Si–O bond cleavage in Si(OH)$_{3}$-OB(OH)$_{2}$ (a borosilicate glass cluster model) by H$_{2}$PO$_{4}$⁻ in aqueous solution, 3 further explicit waters, etchant at 1 mol/L, associative path by ωB97M-V/SMD//B3LYP-D4 (remark: this method missed its lab check) -> gas-phase electronic part of the Gibbs energy barrier at 25 °C -140.8 kJ/mol, continuum solvation part of the Gibbs energy barrier at 25 °C 127.8 kJ/mol, zero-point part of the Gibbs energy barrier at 25 °C 5.6 kJ/mol, thermal enthalpy part of the Gibbs energy barrier at 25 °C -4.5 kJ/mol, entropic (-TΔS) part of the Gibbs energy barrier at 25 °C 64.6 kJ/mol
the aqueous oxidation of the Ge-H bond of GeH2(GeH3)-H (a cluster model of germanium) by H2SO5, 3 further explicit waters, etchant at 1 mol/L, its parts already together, one-step oxidation by ωB97M-V/SMD//B3LYP-D4 (remark: this method missed its lab check; B3LYP-D4 and ωB97M-V disagree, so the saddle may be misplaced; probably too high, as this functional overestimates saddles with a long O-O bond; ωB97M-V's barriers for Ge and SiGe are far above those from measured etch rates) -> gas-phase electronic part of the Gibbs energy barrier at 25 °C 112.2 kJ/mol, continuum solvation part of the Gibbs energy barrier at 25 °C -25.4 kJ/mol, zero-point part of the Gibbs energy barrier at 25 °C -7.7 kJ/mol, thermal enthalpy part of the Gibbs energy barrier at 25 °C 2.6 kJ/mol, entropic (-TΔS) part of the Gibbs energy barrier at 25 °C 43.4 kJ/mol
H$_{3}$O⁺-mediated Si–N hydrolysis in the SiN_x cluster model SiF$_{3}$-NHSiF$_{3}$ in aqueous acid, 3 further explicit waters, etchant at 1 mol/L, associative path by ωB97M-V/SMD//B3LYP-D4 (remark: this method missed its lab check; probably too high, as the hydronium must stay beside the bond; ωB97M-V's Si-N barriers are far below those from measured etch rates) -> gas-phase electronic part of the Gibbs energy barrier at 25 °C 68.8 kJ/mol, continuum solvation part of the Gibbs energy barrier at 25 °C -87.0 kJ/mol, zero-point part of the Gibbs energy barrier at 25 °C 7.1 kJ/mol, thermal enthalpy part of the Gibbs energy barrier at 25 °C -7.0 kJ/mol, entropic (-TΔS) part of the Gibbs energy barrier at 25 °C 67.7 kJ/mol
aqueous cleavage of the Si-N bond of SiCl(OH)2-NHSiH3 (a cluster model of nitride with leftover Cl) by H2PO4⁻, 3 further explicit waters, etchant at 1 mol/L, associative path by ωB97M-V/SMD//B3LYP-D4 (remark: this method missed its lab check; ωB97M-V's Si-N barriers are far below those from measured etch rates) -> gas-phase electronic part of the Gibbs energy barrier at 25 °C 67.7 kJ/mol, continuum solvation part of the Gibbs energy barrier at 25 °C -42.9 kJ/mol, zero-point part of the Gibbs energy barrier at 25 °C -2.0 kJ/mol, thermal enthalpy part of the Gibbs energy barrier at 25 °C -5.8 kJ/mol, entropic (-TΔS) part of the Gibbs energy barrier at 25 °C 12.6 kJ/mol
the aqueous cleavage of the Zn-O bond of Zn(OH)(H2O)2-OZn(OH)(H2O)2 (a cluster model of an oxide of In, Ga, Zn or Sn, such as IGZO or ITO) by two HF, 3 further explicit waters, etchant at 1 mol/L, its parts already together, a path on which the metal first binds the new group by ωB97M-V/SMD//B3LYP-D4 (remark: this method missed its lab check; the metal has fewer neighbors than in many solids, so may react far more easily than its film; the metal may hold too few waters; ωB97M-V's barriers on metals are below measured ones; forms with a further bridge, which can be much lower, were left out) -> gas-phase electronic part of the Gibbs energy barrier at 25 °C -22.4 kJ/mol, continuum solvation part of the Gibbs energy barrier at 25 °C 68.6 kJ/mol, zero-point part of the Gibbs energy barrier at 25 °C -11.2 kJ/mol, entropic (-TΔS) part of the Gibbs energy barrier at 25 °C 7.3 kJ/mol
the aqueous cleavage of the Si-Si bond of Si(SiH3)3-SiH3 (a cluster model of silicon) by acid hydrolysis with H3O⁺, 3 further explicit waters, etchant at 1 mol/L, dissociative path by ωB97M-V/SMD//B3LYP-D4 (remark: this method missed its lab check; probably too high, as the hydronium must stay beside the bond) -> gas-phase electronic part of the Gibbs energy barrier at 25 °C 116.0 kJ/mol, continuum solvation part of the Gibbs energy barrier at 25 °C 48.1 kJ/mol, zero-point part of the Gibbs energy barrier at 25 °C -4.4 kJ/mol, thermal enthalpy part of the Gibbs energy barrier at 25 °C 0.0 kJ/mol, entropic (-TΔS) part of the Gibbs energy barrier at 25 °C 52.7 kJ/mol
aqueous reaction Si(OH)$_{2}$F-NHSiH$_{3}$ + H$_{2}$PO$_{4}$⁻ (Si–N scission, SiN_x cluster model), 3 further explicit waters, etchant at 1 mol/L, associative path by ωB97M-V/SMD//B3LYP-D4 (remark: this method missed its lab check; ωB97M-V's Si-N barriers are far below those from measured etch rates) -> gas-phase electronic part of the Gibbs energy barrier at 25 °C -110.1 kJ/mol, continuum solvation part of the Gibbs energy barrier at 25 °C 83.0 kJ/mol, zero-point part of the Gibbs energy barrier at 25 °C 6.7 kJ/mol, thermal enthalpy part of the Gibbs energy barrier at 25 °C -4.5 kJ/mol, entropic (-TΔS) part of the Gibbs energy barrier at 25 °C 64.0 kJ/mol
HF/HCl-induced Si–O scission in Si(OSiH$_{3}$)$_{3}$-OSiH$_{3}$ (a cluster mimicking SiO$_{2}$) in aqueous medium, 3 further explicit waters, etchant at 1 mol/L, its parts already together, associative path by ωB97M-V/SMD//B3LYP-D4 (remark: this method missed its lab check) -> gas-phase electronic part of the Gibbs energy barrier at 25 °C -17.8 kJ/mol, continuum solvation part of the Gibbs energy barrier at 25 °C 6.2 kJ/mol, zero-point part of the Gibbs energy barrier at 25 °C 12.4 kJ/mol, thermal enthalpy part of the Gibbs energy barrier at 25 °C -3.7 kJ/mol, entropic (-TΔS) part of the Gibbs energy barrier at 25 °C 70.3 kJ/mol
cleavage of the B–O bond in the borosilicate glass model cluster B(OH)F–OSi(OH)$_{3}$ by aqueous H$_{3}$PO$_{4}$ in the presence of H$_{3}$O⁺, 3 further explicit waters, etchant at 1 mol/L, its parts already together, associative path by ωB97M-V/SMD//B3LYP-D4 (remark: this method missed its lab check) -> gas-phase electronic part of the Gibbs energy barrier at 25 °C -40.5 kJ/mol, continuum solvation part of the Gibbs energy barrier at 25 °C 25.0 kJ/mol, zero-point part of the Gibbs energy barrier at 25 °C 10.5 kJ/mol, thermal enthalpy part of the Gibbs energy barrier at 25 °C -0.9 kJ/mol, entropic (-TΔS) part of the Gibbs energy barrier at 25 °C 58.9 kJ/mol
aqueous cleavage of the Si-N bond of Si(OPO(OH)2)(OH)2-NHSiH3 (a cluster model of nitride in phosphoric acid) by OH⁻ with N(CH3)4⁺, 3 further explicit waters, etchant at 1 mol/L, its parts already together, associative path by ωB97M-V/SMD//B3LYP-D4 (remark: this method missed its lab check; ωB97M-V's Si-N barriers are far below those from measured etch rates) -> gas-phase electronic part of the Gibbs energy barrier at 25 °C 147.0 kJ/mol, continuum solvation part of the Gibbs energy barrier at 25 °C -95.2 kJ/mol, zero-point part of the Gibbs energy barrier at 25 °C 4.4 kJ/mol, thermal enthalpy part of the Gibbs energy barrier at 25 °C -3.8 kJ/mol, entropic (-TΔS) part of the Gibbs energy barrier at 25 °C 8.1 kJ/mol
cleavage of the Ta–O bond by aqueous OH⁻ in the TaO(OH)$_{2}$-OTaO(OH)$_{2}$ cluster model of Ta$_{2}$O$_{5}$, no further explicit waters, etchant at 1 mol/L, hydrolysis by ωB97M-V/SMD//B3LYP-D4 (remark: this method missed its lab check; rough, as its top isn't a saddle; the metal has fewer neighbors than in many solids, so may react far more easily than its film; the metal may hold too few waters; with so few waters the barrier may be far off; ωB97M-V's barriers on metals are below measured ones; forms with a further bridge, which can be much lower, were left out) -> gas-phase electronic part of the Gibbs energy barrier at 25 °C 45.5 kJ/mol, continuum solvation part of the Gibbs energy barrier at 25 °C 16.3 kJ/mol, zero-point part of the Gibbs energy barrier at 25 °C 3.2 kJ/mol, thermal enthalpy part of the Gibbs energy barrier at 25 °C -3.6 kJ/mol, entropic (-TΔS) part of the Gibbs energy barrier at 25 °C 7.1 kJ/mol
the aqueous oxidation of the Si-Si bond of Si(OH)2-Si on an edge of a ten-atom cage cut from silicon and capped with H, as on a (100) face (a cluster model of silicon) by H2O2 with HF, 3 further explicit waters, etchant at 1 mol/L, its parts already together, multistep oxidation by ωB97M-V/SMD//B3LYP-D4 (remark: this method missed its lab check) -> gas-phase electronic part of the Gibbs energy barrier at 25 °C 0.8 kJ/mol, continuum solvation part of the Gibbs energy barrier at 25 °C 23.6 kJ/mol, zero-point part of the Gibbs energy barrier at 25 °C 3.6 kJ/mol, thermal enthalpy part of the Gibbs energy barrier at 25 °C -2.1 kJ/mol, entropic (-TΔS) part of the Gibbs energy barrier at 25 °C 59.6 kJ/mol
aqueous H$_{2}$O$_{2}$/HCl oxidation of the corner SiH-Si bond on an H-terminated Si10 cage representing Si(111), 3 further explicit waters, etchant at 1 mol/L, its parts already together, one-step oxidation by ωB97M-V/SMD//B3LYP-D4 (remark: this method missed its lab check) -> gas-phase electronic part of the Gibbs energy barrier at 25 °C 113.1 kJ/mol, continuum solvation part of the Gibbs energy barrier at 25 °C -36.9 kJ/mol, zero-point part of the Gibbs energy barrier at 25 °C -0.5 kJ/mol, thermal enthalpy part of the Gibbs energy barrier at 25 °C 0.3 kJ/mol, entropic (-TΔS) part of the Gibbs energy barrier at 25 °C 55.4 kJ/mol
H$_{3}$O⁺-promoted hydrolysis of the Si–O bond in the Ti silicate model cluster Si(OH)$_{3}$-OTi(OH)$_{3}$ in water, 3 further explicit waters, etchant at 1 mol/L, associative path by ωB97M-V/SMD//B3LYP-D4 (remark: this method missed its lab check; the metal has fewer neighbors than in many solids, so may react far more easily than its film; the metal may hold too few waters; forms with a further bridge, which can be much lower, were left out) -> gas-phase electronic part of the Gibbs energy barrier at 25 °C 94.7 kJ/mol, continuum solvation part of the Gibbs energy barrier at 25 °C -39.6 kJ/mol, zero-point part of the Gibbs energy barrier at 25 °C -9.7 kJ/mol, thermal enthalpy part of the Gibbs energy barrier at 25 °C -6.4 kJ/mol, entropic (-TΔS) part of the Gibbs energy barrier at 25 °C 14.6 kJ/mol
cleavage of the Si–O bond by aqueous OH⁻ in the Si(OSiH$_{3}$)F$_{2}$-OSiH$_{3}$ cluster model of SiO$_{2}$, 4 further explicit waters, etchant at 1 mol/L, associative path by ωB97M-V/SMD//B3LYP-D4 (remark: this method missed its lab check) -> gas-phase electronic part of the Gibbs energy barrier at 25 °C 46.1 kJ/mol, continuum solvation part of the Gibbs energy barrier at 25 °C 26.2 kJ/mol, zero-point part of the Gibbs energy barrier at 25 °C -5.8 kJ/mol, thermal enthalpy part of the Gibbs energy barrier at 25 °C -1.9 kJ/mol, entropic (-TΔS) part of the Gibbs energy barrier at 25 °C 3.0 kJ/mol
the aqueous cleavage of the B-O bond of B(OH)2-OSi(OH)3 (a cluster model of borosilicate glass) by HF2⁻, 2 further explicit waters, etchant at 1 mol/L, associative path by ωB97M-V/SMD//B3LYP-D4 (remark: this method missed its lab check) -> gas-phase electronic part of the Gibbs energy barrier at 25 °C -82.0 kJ/mol, continuum solvation part of the Gibbs energy barrier at 25 °C 50.9 kJ/mol, zero-point part of the Gibbs energy barrier at 25 °C 17.0 kJ/mol, thermal enthalpy part of the Gibbs energy barrier at 25 °C -5.7 kJ/mol, entropic (-TΔS) part of the Gibbs energy barrier at 25 °C 64.4 kJ/mol